Computed values

Within optB88-vdW//rev-vdW-DF2, the reaction Ru(CH2CHCHCH2)(PhEt)(g) + 16 CH3CH(CH3)OH(g) → Ru(s) + 16 CH3C(CH3)O(g) + 12 CH4(g) (PhEt: ethylbenzene) (remark: this method missed its lab check, putting depositions too far uphill) is found to have an electronic reaction energy ΔEr of -1.97 eV, a Gibbs free energy of reaction at 200 °C and 1 bar partial pressure of each gas of -12.57 eV, a Gibbs free energy of reaction at 300 °C and 1 bar partial pressure of each gas of -14.44 eV and a Gibbs free energy of reaction at 400 °C and 1 bar partial pressure of each gas of -16.31 eV. the formation of the SiHBr2⁺/F⁻ ion pair in electron collisions with free SiHFBr2 molecules was studied in CCSD(T)//ωB97X-D3(BJ) (remark: not checked against measurements), where its thermodynamic threshold energy at 0 K equals 10.81 eV. nitrogen incorporated in place of oxygen in a low-density amorphous InGaZnO4 network (mass density 5.24 g/cm³) (O site, d(Ga–O) = 1.86, 1.88 Å and d(Zn–O) = 2.04 Å in the defect-free cell) was studied in DD-PBE0 (remark: a learned potential made the glass; not checked against measurements, and a related check on crystals missed; a single hole may be bound too weakly; one site in one model), where its transition level ε(+1/0) measured down from the CBM equals 1.92 eV, its transition level ε(0/-1) measured down from the CBM equals 1.16 eV, its transition level ε(+1/0) measured from the VBM equals 1.98 eV and its transition level ε(0/-1) measured from the VBM equals 2.75 eV. Within r²SCAN+rVV10, Sc-substituted polar orthorhombic HfO2 with Sc on 6.25% of cation sites and 1.56% of the O sites vacant to compensate it ((001) film, 0% biaxial strain, one Hf30Sc2O63 SQS) is found to have a Sc effective coordination number of 6.2, an average bond length of Sc of 2.136 angstrom, a Hf effective coordination number of 6.7, an average bond length of Hf of 2.128 angstrom, an O effective coordination number of 3.4 and an average bond length of O of 2.128 angstrom. AlF overlayer on IrAl(110) with both Al and Ir exposed (1.02 nm² surface supercell) was studied in rev-vdW-DF2, where its work function at an adsorbate density of 1.0 nm⁻² equals 5.59 eV, its q_Bader per adsorbate (average, 1.0 nm⁻²) equals 1.13 e, its work function at an adsorbate density of 3.9 nm⁻² equals 6.48 eV, its q_Bader per adsorbate (average, 3.9 nm⁻²) equals 1.14 e, its work function at an adsorbate density of 5.9 nm⁻² equals 4.79 eV and its q_Bader per adsorbate (average, 5.9 nm⁻²) equals 1.12 e. Within ωB97M-V//ωB97X-D3(BJ), the electron-induced loss of a singly charged chlorine cation from gas-phase CrCl4 leaving neutral CrCl3 and 2 free electrons (remark: not checked against measurements) is found to have a thermodynamic threshold energy at 0 K of 15.25 eV. Within PBEsol, Co at a substitutional site in α-Ti (remark: this method missed its lab check) is found to have a relaxation volume of -8.1 Å3, a slope of the defect formation energy versus biaxial strain in the (001) plane (tensile positive) of 50 meV/% and a strain derivative of the defect formation energy under uniaxial tension along [100] of 14 meV/%. An O atom (bonded to 1 In, 1 Ga and 2 Zn; 3.47 Å from the defect) at interstitial H (charge -1; as a hydroxyl; nearest metals Zn at 2.2 Å, Zn at 2.7 Å, In at 2.7 Å, Zn at 2.7 Å and Zn at 2.8 Å) in amorphous In-Ga-Zn-O (In:Ga:Zn = 1:1:4) was studied in HSE06 on r²SCAN geometries (remark: such values missed their lab check; a learned potential made the glass; it may ionize in a larger cell; metals trap two of the electrons, and in HSE06 such forms are almost never as stable as charge +1), where its C_Q (e²qQ/h) of ¹⁷O equals 2.36 MHz. A C atom (in C9H17HfN2O3; bonded to H, O and 2 C; one of 2 alike) of the adsorbed product of the step O-Hf(C5H5)(NMe2)2* + O3 → O-Hf(NMe2)2(C5H5O3)* (earlier: HfCp(NMe2)3 binds at O-H and loses NMe2 as HNMe2) on hydroxylated monoclinic HfO2(-111), with 2.3 terminal OH and 2.3 bridging OH per nm² (coverage 0.76 per nm²) was studied in r²SCAN on r²SCAN+rVV10 geometries (remark: the product may have lower forms), where its ground-state Bader charge of C equals 0.49 e, its C Bader charge (core-hole state, incl. hole charge) equals -0.55 e and its screening electrons gained by the adsorbate with the core hole (Bader count, which overstates charge transfer) equals 0.14. the (21-30)-oriented 180° domain wall in Al0.833Ga0.167N with the wurtzite structure (IDB* wall with one kink per 2.5 unit cells, moving by kink propagation, one random alloy configuration with 216 sites) was studied in r²SCAN on r²SCAN+rVV10 geometries (remark: not checked against measurements), where its DW energy equals 300 mJ/m². Within r²SCAN on r²SCAN+rVV10 geometries, a Cl atom (bonded to Hf; one of 4 alike) of intact adsorbed HfCl4 on AlN(10-10) surface with every topmost Al capped by one NH2 and every topmost N by one H (coverage = 1.08/nm2) is found to have a ground-state Bader charge of Cl of -0.63 e, a Cl Bader charge (core-hole state, incl. hole charge) of 0.09 e, a screening electrons gained by the adsorbate with the core hole (Bader count, which overstates charge transfer) of 0.15 and a peak-to-peak variation of the initial-state chlorine 2p3/2 shift among like atoms of 0.41 eV. The band of the symmetric C-H stretch of CH2 bonded to C and N (2 modes per cell) at the reacting site after the step O-H* + Hf(NEtMe)4 → O-Hf(NEtMe)3* + HNEtMe on (2×1)-reconstructed Ge(100) surface with each dimer capped by one OH and one H and all OH on the same side of the row (1.3 nm² supercell) was studied in r²SCAN+rVV10 (remark: not checked against measurements; this method's intensities are noisy on Si and Ge, and weak ones by twofold or more; the product may have lower forms), where its IR intensity per cell with the field normal to the surface equals 10 km/mol. Within LAK on r²SCAN geometries, a Zn atom (neighbours O at 1.89, 1.96 and 1.99 Å; nearest metal In at 2.78 Å; 1.56 Å from the defect) at an O vacancy (charge +1; the missing O was bonded to 1 In and 2 Zn; nearest metals Zn at 1.6 Å, In at 2.0 Å, Zn at 2.5 Å, Zn at 3.3 Å and Zn at 3.4 Å) in amorphous In-Ga-Zn-O (In:Ga:Zn = 2:1:3) (remark: a learned potential made the glass; the structure isn't a minimum in HSE06; it may ionize in a larger cell; this form is never the stable one in HSE06) is found to have an atomic s spin population ρs in the PAW sphere of 0.014 electrons, a p-projected spin density integrated over the atomic PAW sphere of 0.024 electrons and a d-projected spin population within the atomic PAW sphere of 0.018 electrons. the gas-phase dissociation InMe2(OPh)⁻ → InMe2⁻ + OPh was studied in ωB97M-V//ωB97X-D3(BJ) (remark: not checked against measurements), where its dissociation energy D_0 equals 2.56 eV. Within B3LYP-D4/C-PCM, the second transition state in the aqueous cleavage of the Ge-H bond of Ge(GeH3)2F-H (a cluster model of germanium) by HF (3 further explicit waters, etchant at 1 mol/L, associative path; at this point: Ge-H breaks and H transfer) is found to have an internuclear distance of the scissile Ge–H bond to the leaving group of 1.884 angstrom and an unsigned wavenumber of the imaginary mode of 1037 1/cm. an AsGaIn≡As• centre near the interface of Al2O3 on As-terminated In0.5Ga0.5As(001) (1.3 Å into the In0.5Ga0.5As from interface 1, the upper As-terminated (001) face of In0.5Ga0.5As against Al2O3, total charge 0, reaction: As• + H2 → As-H + H) was studied in HISS + transition-state theory with a kT/h prefactor (remark: one path at one site in one model; the dangling bond's spin starts on another atom; the released atom ends up bonded, not free; the reactants have a lower arrangement; not checked against measurements), where its log10(kf/s⁻¹) with zero-point energy correction at 125 °C equals -0.2 and its log10(kf/s⁻¹) with zero-point energy correction at 400 °C equals 5.4.